crystal, space group, case, method, remark, result
AuAgInSn, Pmm2, 1 + 1 superlattice, LAK, -, density of states within about 0.4 eV of the Fermi energy 0.308 states/eV per atom
PtAgCu2, P4/mmm, -, DFT (PBE), doubtful: it includes the strain energy of another functional's geometry, formation energy per atom -0.04 eV/atom
ZrSnS2Te2, P3m1, -, PBE+D3(BJ), -, formation energy per atom -0.75 eV/atom
InS, -, "free-standing 2D crystal, two layers, parallel, S over S", PBE+D3(BJ), -, adhesion energy between the two layers 0.179 J m⁻²
ordered InSe0.5S0.5, -, "free-standing 2D crystal, two layers, turned 180°, S over In", r²SCAN+D3(BJ), doubtful, E_vac − E_VBM 5.98 eV
Sr2CuO2Br, R-3m, -, MACE-MPA-0+D3(BJ) (machine-learned potential), -, formation energy per atom -2.27 eV/atom
Zn2PBr, -, "free-standing 2D crystal, two layers, parallel, Br over Br", PET-OMat-S+D3(BJ) (machine-learned potential), -, adhesion energy between the two layers 0.271 J m⁻²
Co2Ir2NiCu3, P2, 1 + 1 superlattice, DFT-LDA, doubtful: it includes the strain energy of another functional's geometry, formation energy per atom 0.16 eV/atom
InTe, -, "free-standing 2D crystal, two layers, turned 180°, Te over a hollow", r2SCAN meta-GGA, -, CBM depth below vacuum 3.86 eV
CoTe2, -, "free-standing 2D crystal, two layers, parallel, Te over Te", DFT-LDA, -, density of states within about 0.2 eV of the Fermi energy 0.576 states/eV per atom; adhesion energy between the two layers 0.425 J m⁻²
WTe2, -, "free-standing 2D crystal, two layers, parallel, Te over a hollow", DFT-LDA, doubtful, E_vac − E_VBM 4.90 eV
ZrSSe, -, "free-standing 2D crystal, two layers, parallel, Se over Se", PBE+D3(BJ), -, CBM depth below vacuum 5.22 eV